{"compound": "Li2 O4 Pb1 Rb2", "space_group": "C2/m, #12", "method": "r2SCAN", "mean electron mass [electron masses]": 0.50}
{"compound": "C₁₀H₁₂N₈S₂Zn", "space_group": "C2/c, #15", "method": "r2SCAN+rVV10", "mean electron mass [electron masses]": 8.30}
{"compound": "Ca1 Cl6 Ge1 K2", "space_group": "R3, #146", "method": "r2SCAN+rVV10", "mean electron mass [electron masses]": 1.20}
{"compound": "F6 Mg1 Ta1", "space_group": "P1̄, #2", "method": "r2SCAN", "mean electron mass [electron masses]": 33.00}
{"compound": "Br2 N2 Pb1", "space_group": "C2/m, #12", "method": "r2SCAN+rVV10", "mean electron mass [electron masses]": 0.52}
{"compound": "Mn1 Nb3 O24 P6", "space_group": "P1, #1", "method": "r2SCAN+U", "mean electron mass [electron masses]": 4.80}
{"compound": "Pt4 Sb4 Ti1 Zr2", "space_group": "I4̄2m, #121", "method": "r2SCAN", "mean electron mass [electron masses]": 0.38}
{"compound": "γ-cobalt orthosilicate", "method": "r2SCAN+U", "mean electron mass [electron masses]": 9.30}
{"compound": "C₁₀H₁₀Cl₄N₄Zn", "space_group": "C2/c, #15", "method": "r2SCAN+rVV10", "mean electron mass [electron masses]": 2.00}
{"compound": "Hf2 N2 Se1", "space_group": "P6₃/mmc, #194", "method": "r2SCAN", "mean electron mass [electron masses]": 0.44}
{"compound": "Gd1 O6 Ra2 Sb1", "space_group": "Fm3̄m, #225", "method": "r2SCAN", "mean electron mass [electron masses]": 0.35}
{"compound": "C₁₈H₁₂ClN₂O₂Rh", "space_group": "P1̄, #2", "method": "r2SCAN+rVV10", "mean electron mass [electron masses]": 4.80}
{"compound": "Lu2 O11 Ti4", "space_group": "C2/c, #15", "method": "r2SCAN", "mean electron mass [electron masses]": 5.20}
{"compound": "Br8 Li2 Na1 Np1", "space_group": "P1̄, #2", "method": "r2SCAN+rVV10", "mean electron mass [electron masses]": 30.00}
{"compound": "C₉H₁₆N₂O₃", "space_group": "P1̄, #2", "method": "r2SCAN+rVV10", "mean electron mass [electron masses]": 4.60}
{"compound": "Tl2HfI2Br4", "space_group": "C2/m", "method": "r2SCAN+rVV10", "mean electron mass [electron masses]": 1.60}